First-principles data

[r2SCAN+rVV10] AlIn2Sb3 (I-4m2): absolute value of eQV_zz/h at the aluminum nucleus = 1.97 MHz, frequency of the uppermost Al NQR line = 0.592 MHz
[DFT-r2SCAN] CaK2O12P4 (I-4): absolute value of eQV_zz/h at the calcium nucleus = 1.16 MHz, frequency of the uppermost Ca NQR line = 0.248 MHz, main component Vzz of the EFG tensor at P = -8.20 ×10²¹ V/m², ηQ(P) = 0.59
[r2SCAN+rVV10] Bi2MgRb2Sr (Pmc21): absolute value of eQV_zz/h at the magnesium nucleus = 3.22 MHz, frequency of the uppermost Mg NQR line = 0.872 MHz
[r2SCAN+rVV10] AuBaBiTe3 (P21/m): absolute value of eQV_zz/h at the bismuth nucleus = 131 MHz, frequency of the uppermost Bi NQR line = 21.9 MHz
[DFT-r2SCAN] NaLuP2S6 (P-1): absolute value of eQV_zz/h at the lutetium nucleus = 942 MHz, frequency of the uppermost Lu NQR line = 185 MHz
[r2SCAN+rVV10] AsCd2I3Zn (Pm): absolute value of eQV_zz/h at the arsenic nucleus = 20.4 MHz, frequency of the uppermost As NQR line = 10.7 MHz
[r2SCAN+rVV10] Cs2NpO2S2 (C2/m): absolute value of eQV_zz/h at the oxygen nucleus = 1.32 MHz, frequency of the uppermost O NQR line = 0.386 MHz, main component Vzz of the EFG tensor at S = -5.92 ×10²¹ V/m², ηQ(S) = 0.04, absolute value of eQV_zz/h at the sulfur nucleus = 9.94 MHz, frequency of the uppermost S NQR line = 4.97 MHz
[DFT-r2SCAN] Zr5InSb2 (I4/mcm): absolute value of eQV_zz/h at the antimony nucleus = 163 MHz, frequency of the uppermost Sb NQR line = 45.2 MHz
[r2SCAN+U] Mg2MnO4Zn (I-42m): absolute value of eQV_zz/h at the zinc nucleus = 3.56 MHz, frequency of the uppermost Zn NQR line = 1.07 MHz, main component Vzz of the EFG tensor at Mn = 0.009 ×10²¹ V/m², ηQ(Mn) = 0.34, absolute value of eQV_zz/h at the manganese nucleus = 0.075 MHz, frequency of the uppermost Mn NQR line = 0.022 MHz
[DFT-r2SCAN] GeLa2Ru (P21/m): absolute value of eQV_zz/h at the germanium nucleus = 19.2 MHz, frequency of the uppermost Ge NQR line = 3.15 MHz
[DFT-r2SCAN] INZn2 (Pnma): absolute value of eQV_zz/h at the iodine nucleus = 143 MHz, frequency of the uppermost I NQR line = 40.3 MHz
[DFT-r2SCAN] VAlAsO (P4/nmm): absolute value of eQV_zz/h at the aluminum nucleus = 10.3 MHz, frequency of the uppermost Al NQR line = 3.09 MHz, main component Vzz of the EFG tensor at As = -7.19 ×10²¹ V/m², ηQ(As) = 0.00, absolute value of eQV_zz/h at the arsenic nucleus = 54.1 MHz, frequency of the uppermost As NQR line = 27.0 MHz